a slab model of the tetragonal HfO2 (101) surface (P42/nmc, free-standing, 6 cation layers) (indexed on a 3.6 × 3.6 × 5.2 Å cell, with 2 H2O taken up on each face, doped with 1 Al for Hf and 1 interstitial H per 45 Å² cell, dopants in the second cation layer at the face with the lower vacuum level before doping) was studied in r2SCAN on r2SCAN+rVV10 geometries (remark: not checked against measurements; the doped film is only metastable), where its solution energy E_sol of Al from corundum and H2O, with release of monoclinic HfO2 equals 0.375 eV per Al.